Calculated properties

compound  space group  functional  mh (∥ ab) [m_e]  hole effective mass along the c axis [m_e]
trigonal RuZrI6  P31m  r2SCAN+rVV10  6.6  17